Computed values

compound & space group & system & method & remark & result \\
\hline
orthorhombic ordered Hf0.5Ti0.5Si & Pmn21, #31 & -2.25% biaxial strain in the (001) plane & PBE & - & D(E) averaged from about 0.2 eV below to about 0.2 eV above EF 0.290 states/eV per atom; ΔE vs. the undeformed cell 17.23 meV per atom; direction-averaged in-plane stress σip (positive for tension) -7.810 GPa \\
orthorhombic ZnGeO2 & Cmc21, #36 & - & mBJ & - & theoretical Eg 2.6 eV \\
tetragonal MnHfSr2O6 & P4/mmm, #123 & - & PBEsol & not the ground state & cell volume per atom 12 Å³ per atom \\
CaMg2PBi & P3m1 & - & PBEsol & doubtful & CBM effective mass 0.36 m_e \\